DFT results

NiAg2O4 (I4_1/a), in the unit cell of NiCu2O4 by PBE → density of states within about 0.4 eV of the Fermi level 0.390 states/eV per atom
Sn (Immm) by RPBE → density of states within about 0.4 eV of the Fermi level 0.543 states/eV per atom
Nb2RuCo (P4/mmm) by PBE → density of states within about 0.4 eV of the Fermi level 0.955 states/eV per atom, largest spin moment on one atom 1.328 μB
ZrNbP (Pnma), (001) biaxial strain, ε_∥ = +2.4%, ε_⊥ = 0 by PBEsol → density of states within about 0.4 eV of the Fermi level 0.450 states/eV per atom, energy relative to the unstrained cell 24.71 meV/atom, mean in-plane stress, positive in tension 9.668 GPa
CsTlNb2O7 (P4/mmm), on the lattice of CsBiNb2O7 by PBE (remark: doubtful) → density of states within about 0.4 eV of the Fermi level 0.283 states/eV per atom
Ag4Ga4SSe7 (P3m1), at 2 GPa by r²SCAN → density of states within about 0.4 eV of the Fermi level 0.505 states/eV per atom
Ti2WVO8 (Cmmm) by WC (remark: not the ground state) → density of states within about 0.4 eV of the Fermi level 0.480 states/eV per atom, spin polarisation near the Fermi level 44.02 %, largest spin moment on one atom 1.770 μB
Hf2WMo3N6 (P3m1), at 2 GPa by rev-vdW-DF2 → density of states within about 0.4 eV of the Fermi level 0.359 states/eV per atom
Ba2CaNb3O9 (Cmmm) by PBE → density of states within about 0.4 eV of the Fermi level 0.235 states/eV per atom
TaNb5N6 (Cm), ε_biax = +1.5% in the (001) plane by PBEsol → density of states within about 0.4 eV of the Fermi level 0.213 states/eV per atom
AuO2 (Fd-3m) by LDA (remark: doubtful) → density of states within about 0.4 eV of the Fermi level 0.901 states/eV per atom
Mo3ReS8 (Imm2), +2.4% [100] uniaxial strain by LDA (remark: doubtful) → density of states within about 0.4 eV of the Fermi level 0.257 states/eV per atom
TiTaNbRu3 (Pmm2) by PBE → density of states within about 0.4 eV of the Fermi level 0.797 states/eV per atom
Hf5TaCN5 (P3m1), at 8 GPa by PBEsol → density of states within about 0.4 eV of the Fermi level 0.283 states/eV per atom
Co2CrFe3O8 (R-3m), -1.5% biaxial strain in the (0001) plane by PBE → density of states within about 0.4 eV of the Fermi level 0.711 states/eV per atom, spin polarisation near the Fermi level -4.06 %, largest spin moment on one atom 3.413 μB, energy relative to the unstrained cell 3.943 meV/atom, mean in-plane stress, positive in tension -3.845 GPa
VSi3C4 (P3m1) by GFN1-xTB (tight binding) → density of states within about 0.4 eV of the Fermi level 0.558 states/eV per atom
LiNbS2 (P3m1) by LDA → density of states within about 0.4 eV of the Fermi level 0.333 states/eV per atom
ordered W0.5Mo0.5Al5 (P312), +1.5% [1-100] uniaxial strain by LDA → density of states within about 0.4 eV of the Fermi level 0.184 states/eV per atom, energy relative to the unstrained cell 2.326 meV/atom, uniaxial stress, positive in tension 3.316 GPa
RhCo6Ni5 (P3m1), +0.8% uniaxial strain along [0001] by PBE → density of states within about 0.4 eV of the Fermi level 1.176 states/eV per atom, spin polarisation near the Fermi level -59.34 %, largest spin moment on one atom 1.764 μB, energy relative to the unstrained cell 0.782 meV/atom, uniaxial stress, positive in tension 2.575 GPa
ordered Ta0.5Nb0.5C (P-6), (0001) biaxial strain, ε_∥ = +2.4%, ε_⊥ = 0 by vdW-DF-cx → density of states within about 0.4 eV of the Fermi level 0.546 states/eV per atom
HfTiSbP (P63mc) by WC → density of states within about 0.4 eV of the Fermi level 0.373 states/eV per atom
WGeSi (Amm2) by AM05 (remark: doubtful) → density of states within about 0.4 eV of the Fermi level 0.179 states/eV per atom
NbWSSe3 (P3m1) by GFN1-xTB (tight binding) (remark: doubtful: it relaxed to a cell whose proportions differ from the given one's by over 8%) → density of states within about 0.4 eV of the Fermi level 0.593 states/eV per atom
Hf3VS8 (P2/m) by PBE+D3(BJ) → density of states within about 0.4 eV of the Fermi level 0.291 states/eV per atom, spin polarisation near the Fermi level 76.60 %, largest spin moment on one atom 1.057 μB
Fe3Co4Ni2Si3 (P-3m1) by PBE (remark: doubtful: the average over energy may be far from the value at the Fermi level itself, and can even change the other way) → density of states within about 0.4 eV of the Fermi level 0.879 states/eV per atom
Sc2TaNbN4 (P-6m2), P-6m2 configuration, 20% heteroatomic pairs by PBE → density of states within about 0.4 eV of the Fermi level 0.301 states/eV per atom, energy relative to the P-6m2 order with 40% unlike pairs 179.9 meV/atom
Al4N3P (P3m1) by r2SCAN+rVV10 (remark: doubtful) → density of states within about 0.4 eV of the Fermi level 0.293 states/eV per atom
Al4N3Sb (P3m1) by r2SCAN+D3(BJ) (remark: doubtful: the cells may differ in a second way, such as a distortion that only some of them made, so their differences needn't come from the stated change) → density of states within about 0.4 eV of the Fermi level 0.110 states/eV per atom
Co2NiSi6 (C2/c) by vdW-DF-cx → density of states within about 0.4 eV of the Fermi level 0.234 states/eV per atom
GaB6As5Sb2 (R3m) by revPBE+D3(BJ) → density of states within about 0.4 eV of the Fermi level 0.047 states/eV per atom
W3ZrS4Se4 (P-6m2), ε_biax = +2.4% in the (0001) plane by PBEsol → density of states within about 0.4 eV of the Fermi level 0.189 states/eV per atom
AlGaNAs (P1), Cm configuration, 67% heteroatomic pairs by PBEsol → density of states within about 0.4 eV of the Fermi level 0.165 states/eV per atom